Computed values

compound  symmetry  case  functional  remark  result
a-InGaZnO (In:Ga:Zn = 1:3:2)  -  O atom (neighbours Ga at 1.80 Å (which has 5 O), Zn at 2.00 Å (5 O), In at 2.12 Å (5 O); 3.04 Å from the defect) at an O vacancy (charge +2; the missing O was bonded to 2 Ga and 1 Zn; nearest metals Ga at 1.9 Å, Zn at 2.1 Å, Ga at 2.6 Å, Ga at 3.2 Å and Zn at 3.3 Å)  LAK with a full core hole on r2SCAN geometries  such values missed their lab check; a learned potential made the glass  chemical shift of the O K absorption edge onset vs. the same atom with the defect absent -1.03 eV; change in oxygen K-edge X-ray absorption centroid energy from that of the same atom without the defect 0.03 eV
formation of RuHF(CO)$_4$ from Ru(CO)$_4$ and HF by gas-phase oxidative addition  -  -  transition-state theory with Eckart tunneling on ωB97M-V//ωB97X-D3(BJ)  this method missed its lab check on rates; may be far slower at low pressure  log₁₀[k$_∞$(100 °C)/(cm³ molec⁻¹ s⁻¹)] -20.9; log₁₀[k$_∞$(200 °C)/(cm³ molec⁻¹ s⁻¹)] -19.3; log₁₀[k$_∞$(300 °C)/(cm³ molec⁻¹ s⁻¹)] -18.2; log₁₀[k$_∞$(400 °C)/(cm³ molec⁻¹ s⁻¹)] -17.4
Mo(110)–monoclinic HfO$_2$(010)–Mo(110) junction with O added at an areal density of 5.6 nm⁻²  -  Y on Hf's site (3.0 Å into the monoclinic HfO2(010) from the electrode's outer plane; nearest its centre are Y at 0.0 Å, O at 2.2 Å and O at 2.2 Å) in a stack  PBEsol on r2SCAN geometries  atoms' shifts narrowly missed their lab check; one small model of the interface; atoms move off their sites  initial-state contribution to the defect-induced O 1s binding-energy shift ΔE$_B$ of an individual atom 2.2 Å from the defect center (algebraically lower of 2 distinct shifts at that distance) -0.29 eV; defect-induced initial-state O 1s binding-energy shift for one atom 2.2 Å from the defect center (higher-valued of 2 site types at that distance) 0.01 eV; defect-induced ΔE$_B$(O 1s) (initial state, one atom 2.3 Å from the defect center, 3rd highest of 3 distinct values there) -0.34 eV; defect-induced initial-state O 1s binding-energy shift for one atom 2.3 Å from the defect center (2nd highest value among 3 site types at that distance) -0.19 eV; initial-state O 1s binding-energy shift caused by the defect (mean over 2 atoms 2.3 Å from the defect's centre, the highest in value of 3 sorts there) 0.06 eV; initial-state contribution to the defect-induced Hf 4f binding-energy shift ΔE$_B$ of an individual atom 3.4 Å from the defect center (algebraically lower of 2 distinct shifts at that distance) -0.11 eV
near-interface Si vacancy at nitrided SiO$_2$ on the polar faces of 4H-SiC  -  0.6 Å into the 4H-SiC from interface 1, the Si face, (0001), of 4H-SiC against nitrided SiO2, at a site bonded to 3 C + 1 N  r²SCAN  one site in one model; a broken-symmetry spin state; the same calculation in HSE06 missed its lab check  U_eff (q = -2) 0.97 eV
Si–N bond-breaking step in the wet etching of SiCN (modeled by the Si(CH$_3$)$_2$(NH$_2$)-NHSiH$_3$ cluster) by aqueous HF with HCl  -  3 further explicit waters, etchant at 1 mol/L, its parts already together, associative path  B3LYP-D4/C-PCM  this method missed its lab check; ωB97M-V's Si-N barriers are far below those from measured etch rates  Gibbs free energy increase at 25 °C between the two points that define the ωB97M-V barrier 44.2 kJ mol⁻¹
HfO2  Pca21  W on Hf's site, charge -2, spin 1, about C1 symmetry, nucleus: O with 3 Hf at 2.02 to 2.76 Å and 1 W at 2.09 Å, 2.09 Å from the atom with the most spin  r2SCAN on HSE06 geometries  this charge is never the stable one; the electron may be partly the host's own; in a test radical the isotropic part was over 25% off the all-electron value  ¹⁷O isotropic hyperfine coupling constant -1.54 MHz; anisotropic ¹⁷O hyperfine coupling constant b (A∥ = a + 2b) 2.32 MHz
α-cristobalite SiO$_2$(101) with 4.9 NH$_2$ per nm²  -  etch step (*O)3Si(OH) + H2O(g) → (*O)2Si(OH)2 + *OH (H2O breaking the Si-O back bond, with a neighbouring group of the surface as the proton's relay), 1.63 nm² cell  transition-state theory on RPBE//r2SCAN+rVV10  r2SCAN+rVV10 missed its lab check on barriers; a higher saddle may lie on the way; the surface is metastable, as it has a lower form  log10 of the rate of passage through the TS in s⁻¹ per free site from the gas-phase reactant at 1 Torr and 25 °C -28.1; log10 of the rate of passage through the TS in s⁻¹ per free site from the gas-phase reactant at 1 Torr and 250 °C -15.3; log10 of the rate of passage through the TS in s⁻¹ per free site from the gas-phase reactant at 1 Torr and 600 °C -8.3; log10 of the rate constant in s⁻¹ for reaction from the adsorbed state at 25 °C -20.3; log10 of the rate constant in s⁻¹ for reaction from the adsorbed state at 250 °C -6.1
Ru(0001), with a quarter layer of O in hcp hollows (2×2)  -  band of the symmetric C-H stretch of CH3 bonded to Pt (3 modes per cell) at the reacting site after the step Pt(MeCp)Me3 → C9H15Pt* + H* (Pt(MeCp)Me3 dissociates at a C-H bond of the ring's methyl), 1.0 nm² cell  r2SCAN+rVV10  such values missed their lab check in r2SCAN+rVV10; the product may have lower forms  lowest harmonic frequency in the band 2996 cm^-1; upper end of the band's harmonic frequency range 3020 cm^-1
amorphous InGaZnO4 of low density (5.24 g/cm³)  -  Zn atom (with a share of the trapped electrons; neighbours O at 1.92 and 2.05 Å; H at 1.81 Å; nearest metal In at 2.54 Å; 1.25 Å from the defect) at an O vacancy with one H 2.5 Å away (charge -1; as H on metal; the missing O was bonded to 1 In and 2 Zn; the metals nearest to the vacant site are Zn at 1.2 Å, In at 1.9 Å, Zn at 2.8 Å, Ga at 3.1 Å and Ga at 3.4 Å)  HSE06 on r2SCAN geometries  such values missed their lab check; a learned potential made the glass; metals trap two of the electrons, and in HSE06 such forms are almost never as stable as charge +1  zinc-67 quadrupolar coupling C_Q -17.9 MHz; quadrupolar asymmetry parameter η$_Q$ 0.82
ordered Hf$_{0.5}$Zr$_{0.5}$O$_2$  No. 7  H–La defect pair (H$_{i}$–La$_{Hf}$), polar orthorhombic phase, Hf and Zr in alternate (001) planes, charge -1, spin 1/2, about C1 symmetry, nucleus: Zr with 7 O at 2.07 to 2.30 Å, with the most spin  r2SCAN on HSE06 geometries  this charge is never the stable one  local spin population from Voronoi analysis 0.292 electrons
interstitial-type O defect near the boundary of non-crystalline Hf$_{0.5}$Zr$_{0.5}$O$_2$ on non-crystalline SiO$_2$  -  1.2 Å into the amorphous Hf0.5Zr0.5O2 from interface 1, bonded to 3 Zr at charge +1, bonded to 3 Zr at charge -2  HSE06  one site in one model; the glass itself may hold the carrier; includes a wider rearrangement of the stack; the defect moves or rebonds away from this site; not converged with the cell's size; this method missed its lab check; includes rebonding  ε$_{vert}$(+1→0) − E$_{VBM}$(a-Hf$_{0.5}$Zr$_{0.5}$O$_2$) 1.58 eV; reorganisation energy released in charge state 0 after vertical charge transition from +1 1.49 eV; configuration coordinate displacement ΔQ for the +1/0 transition 13.9 amu^½ Å
cubic AlRu  No. 221  Ga diffusing by the vacancy mechanism, on Al's site, paired with a vacancy of Al  r²SCAN  this method missed its lab check; a structure wasn't relaxed in its final electronic state; an upper bound; the vacancy wasn't relaxed in its final electronic state  activation energy for diffusion with a frozen-in vacancy concentration 3.26 eV
crystalline GaF$_3$  R-3c  etch reaction GaF3(s) + 2 Htfac(g) → GaF(tfac)2(g) + 2 HF(g) (tfac = trifluoroacetylacetonate)  r2SCAN+rVV10  -  overall reaction energy per removed atom 1.86 eV
Si dangling bond with two Si and one O back bonds near the Si(001)/Al$_2$O$_3$ interface  -  0.6 Å into the Si from interface 1, the upper (001) face of Si against Al2O3, total charge 0, reaction: Si-H + NH3 → Si-NH2 + H2  HISS  one path at one site in one model; the bonds that change differ from those named; not checked against measurements  energy barrier from the initial state to the transition state 1.18 eV
bare β-Ga$_2$O$_3$ (010) surface  -  N atom (in C6H16NSi; bonded to 2 C and Si, and to Ga of the surface) of reacted SiH3(NiPr2) (split into C6H16NSi (on Ga and O) and H (on Ga)), coverage 0.73 per nm²  r2SCAN ΔSCF on r2SCAN+rVV10 geometries  not checked against measurements; the surface is metastable, as it has a lower form; other products may be lower  N 1s photoelectron binding-energy shift ΔE$_b$, taking N bonded to 2 C and Si in gaseous SiH$_3$(NiPr$_2$) as zero 0.83 eV; initial-state contribution to the N 1s core-level shift relative to N bonded to 2 C and Si in gaseous SiH$_3$(NiPr$_2$) 2.50 eV; ΔBE_final(N 1s) vs. gas-phase SiH$_3$(NiPr$_2$), N with 2 C and Si neighbours -1.67 eV
one H2 molecule on free-standing graphene with a four-atom hole (one C and its three neighbours)  -  -  rev-vdW-DF2 on r2SCAN+rVV10 geometries  r2SCAN+rVV10 missed its lab check on the few such cases measured; partly strain, at r2SCAN+rVV10's lattice constant  ΔE (free gas → permeation TS) 1.15 eV; penetration barrier relative to the physisorption minimum 1.20 eV
the first intermediate in the aqueous cleavage of the Ge-Ge bond of GeH(GeH3)(OH)-GeH3 (a cluster model of germanium) by F⁻ with NH4⁺  -  3 further explicit waters, etchant at 1 mol/L, its parts already together, direct path with no adduct; at this point: with the bond broken and a new group on the center  B3LYP-D4/C-PCM  -  germanium–germanium separation along the bond to the leaving group 4.251 Å; Ge–F bond distance (new bond) 1.828 Å; angle between the newly formed bond and the leaving-group bond 95 degrees
amorphous In-Ga-Zn oxide (In:Ga:Zn = 1:4:1)  -  O atom (bonded to 1 In and 2 Ga; 1.81 Å from the defect) at an O vacancy (charge 0; the missing O was bonded to 3 Ga; nearest metals Ga at 2.2 Å, Ga at 2.3 Å, Ga at 2.3 Å, Zn at 2.8 Å and Ga at 3.1 Å)  HSE06 on r2SCAN geometries  such values missed their lab check; a learned potential made the glass; includes a lasting rearrangement of the glass; the sign means little, as η is near 1  C_Q(¹⁷O) -4.57 MHz
S on Si's site near the interface of pseudomorphic Si0.75Ge0.25 on Si(001)  -  2.1 Å into the Si0.75Ge0.25 from interface 1, at a site bonded to 4 Si  r²SCAN  one site in one model; the same calculation in HSE06 missed its lab check  U_eff (q = +1) 0.37 eV
S-for-Mo substitution at the coincidence interface of Ru(0001) on tetragonal MoSi$_2$(110)  -  substituting for Mo 0.7 Å from the interface plane, one solute atom per 1.24 nm², matched at 7:19 surface cells, rotated by 4.2°, Ru strained by 1.6% and 1.3%  r²SCAN  not checked against measurements; an idealized interface, with no sites tried inside the Ru  energy of the segregated solute minus that of the solute on a substitutional site in bulk MoSi$_2$ -2.26 eV
Ge(100)-(2×1), with one SH and one H on each dimer, and every SH on the same side of the row  -  band of the symmetric C-H stretch of CH3 bonded to Si (3 modes per cell) at the reacting site after the step S-H* + SiMe3(NMe2) → S-SiMe3* + HNMe2, 1.3 nm² cell  rev-vdW-DF2  the product may have lower forms  mean length of the bonds involved in the stretch 1.103 Å
interstitial F in the subsurface of Si/Ti-terminated Ti$_5$Si$_3$(0001)  -  2.1 F atoms/nm², most stable site 2.15 to 4.3 Å deep  BEEF-vdW on rescaled rev-vdW-DF2 geometries  the same calculation in rev-vdW-DF2 missed its lab check on pure metals  solution energy E$_{sol}$ of F relative to HF(g) − ½ H$_2$(g) (E$_{sol}$ < 0 exothermic) -1.27 eV
distorted cubic TaN(100) without adsorbates  -  surface Ta atom (bonded to 5 N, and to Cl and Mo of the adsorbate; 0.4 Å below the adsorbate-free surface's top heavy atom) beside intact adsorbed MoOCl4, coverage 0.65 per nm²  r2SCAN ΔSCF on r2SCAN+rVV10 geometries  its lab check passed, but had no case like this; the thin slab distorts; the surface is metastable, as it has a lower form; partly dissociated, with a bond stretched by over 18%; the slab is probably too thin, so it may be 0.4 eV off; its calibration, in a metal, may not carry over; at best metastable, as a reacted form is lower  E$_B$(Ta 4f7/2) (E$_F$ = 0, calibrated to one experimental line) 24.16 eV
bare hexagonal La2O3(0001)  -  N atom (bonded to H and 2 Si, and to La of the surface) of intact adsorbed SiMe3(NHSiMe3), coverage 0.83 per nm²  r2SCAN+rVV10  -  N-H bond distance 1.02 Å; N-Si bond distance 1.76 Å; adsorbate–surface N–La bond length 3.14 Å; Δz above the uppermost heavy atom of the adsorbate-free surface 2.6 Å